Calculated properties

At the DFT (r2SCAN) level, a S_i center in ScNiP (space group Pnma, orthorhombic) shows a S binding energy (one added atom) of -2.34 eV, a relaxation volume of one S interstitial of 21.7 Å^3 and a net spin moment change of the simulation cell after inserting one sulfur atom of 0.00 Bohr magnetons.

At the DFT (r2SCAN) level, a S_i center in Zr3N (space group R-3c, rhombohedral) shows a S binding energy (one added atom) of 2.38 eV, a relaxation volume of one S interstitial of 12.6 Å^3 and a net spin moment change of the simulation cell after inserting one sulfur atom of 0.00 Bohr magnetons.

At the DFT (r2SCAN) level, a S_i center in FeCo7 (space group Fm-3m, cubic) shows a S binding energy (one added atom) of -2.61 eV, a relaxation volume of one S interstitial of 15.4 Å^3 and a net spin moment change of the simulation cell after inserting one sulfur atom of -1.88 Bohr magnetons.

According to DFT (r2SCAN), a S_i center in Mn3C2 (space group R-3c, rhombohedral) (remark: with the framework broken) has a S binding energy (one added atom) of -2.39 eV.

According to DFT (r2SCAN), interstitial S in Zr3RuO (space group Cmcm) (remark: with one O atom pushed out of its site, with the framework broken) has a S binding energy (one added atom) of 1.34 eV.

At the DFT (r2SCAN) level, a S_i center in Ti2Ge3Si (space group Pmma, orthorhombic) (remark: with the framework broken) shows a S binding energy (one added atom) of -3.19 eV.

According to DFT (r2SCAN), a S_i center in Ti5Al2C3 (space group R-3m, rhombohedral) has a S binding energy (one added atom) of 0.11 eV, a relaxation volume of one S interstitial of 13.0 Å^3 and a net spin moment change of the simulation cell after inserting one sulfur atom of 0.00 Bohr magnetons.

According to DFT (r2SCAN), a S_i center in V12Al3C8 (space group P6_3/mcm, hexagonal) has a S binding energy (one added atom) of -1.46 eV, a relaxation volume of one S interstitial of 13.5 Å^3 and a net spin moment change of the simulation cell after inserting one sulfur atom of 0.00 Bohr magnetons.